BeLiN (P2_1/c) | r2SCAN with spin–orbit coupling | valence-band spin splitting: 0.00 meV | spin-splitting parameter α of the valence band: 0.00 eV Å | spin-orbit-induced spin splitting in the conduction band: 0.00 meV | spin-splitting parameter α of the conduction band: 0.00 eV Å
Bi2SSr4 (Cmce) | r2SCAN with spin–orbit coupling | valence-band spin splitting: 0.00 meV | spin-splitting parameter α of the valence band: 0.00 eV Å | spin-orbit-induced spin splitting in the conduction band: 0.00 meV | spin-splitting parameter α of the conduction band: 0.00 eV Å